DFT results

When a C atom (bonded to 3 H and C; C-C 1.54 Å; one of 3 alike) of intact adsorbed W(NtBu)2(NMe2)2 on beta-Si3N4 (0001) (clean surface) (coverage 0.67 per nm²) is calculated with r²SCAN on r²SCAN+rVV10 geometries (remark: the surface is metastable, as it has a lower form; partly dissociated, with a bond stretched by over 18%), the Bader charge of C (ground state) is 0.01 e, the Bader charge of C (with the core hole, counting its charge) is -1.10 e, the adsorbate's gain of Bader electrons with the core hole (which overstates the charge transfer) is 0.23 and the range of the initial-state C 1s shifts over the like atoms (highest less lowest) is 0.09 eV.
We ran r²SCAN on r²SCAN+rVV10 geometries on a C atom (bonded to 2 H, N and C; C-N 1.48 Å, C-C 1.52 Å; one of 3 alike) of intact adsorbed Hf(NEtMe)4 on bare, unpassivated (100) TiN (coverage 0.56 per nm²) and found that its Bader charge of C (ground state) is 0.33 e and its range of the initial-state C 1s shifts over the like atoms (highest less lowest) is 0.19 eV.
We ran r²SCAN on r²SCAN+rVV10 geometries on a C atom (in C5H8N2; bonded to H, C and N; one of 2 alike) of reacted 1,3-dimethylimidazol-2-ylidene (turned into C5H8N2O (with O from the slab, with no bond to the surface)) on bare, unpassivated (111) Cu2O (coverage 0.81 per nm²) (remark: another termination may be more stable; the surface is metastable, as it has a lower form; includes a rearrangement of the slab; other products may be lower) and found that its Bader charge of C (ground state) is 0.36 e.
When a C atom (bonded to H and 2 C) of intact adsorbed acetylacetone (enol) on hydroxylated monoclinic HfO2(-111), with 2.3 terminal OH, 2.3 bridging OH and 2.3 H2O per nm² (coverage 0.76 per nm²) is calculated with r²SCAN on r²SCAN+rVV10 geometries (remark: at best metastable, as a reacted form is lower), the Bader charge of C (ground state) is 0.19 e, the Bader charge of C (with the core hole, counting its charge) is -1.26 e and the adsorbate's gain of Bader electrons with the core hole (which overstates the charge transfer) is 0.12.
When a C atom (in a molecule with no bond to the surface; bonded to 3 H and C; one of 8 alike) of intact adsorbed Hf(NEt2)4 on α-cristobalite SiO2(101) surface with 2.4 OSi(CH3)3 and 2.4 OH groups per nm² (coverage 0.61 per nm²) is calculated with r²SCAN on r²SCAN+rVV10 geometries (remark: one of several forms of this termination), the Bader charge of C (ground state) is 0.02 e, the Bader charge of C (with the core hole, counting its charge) is -1.11 e, the adsorbate's gain of Bader electrons with the core hole (which overstates the charge transfer) is 0.04 and the range of the initial-state C 1s shifts over the like atoms (highest less lowest) is 0.28 eV.
We ran r2SCAN meta-GGA on the phosphorus–beryllium complex (PSi–BeSi) in 4H-carborundum (4H polytype, charge -1, on the Si site with 4 C at 1.88 to 1.89 Å and the Si site with 4 C at 1.89 to 1.90 Å, atom: C with 1 P at 1.76 Å, 2 Si at 1.87 Å and 1 Be at 1.97 Å, 1.8 Å from the defect) and found that its Bader charge of C (ground state) is -2.50 e and its change in the Bader charge of C (from the perfect crystal) is 0.23 e.